{"formula": "MgRuIrSb", "sg": "F-43m", "xc": "r2SCAN meta-GGA", "⟨q_Bader⟩(Mg) [e]": 1.63, "⟨q_Bader⟩(Ru) [e]": -0.72, "⟨q_Bader⟩(Ir) [e]": -1.43, "⟨q_Bader⟩(Sb) [e]": 0.53}
{"formula": "InNi2O4", "sg": "Fd-3m", "xc": "r²SCAN+U", "⟨q_Bader⟩(Ni) [e]": 1.40, "⟨q_Bader⟩(In) [e]": 1.84, "⟨q_Bader⟩(O) [e]": -1.16}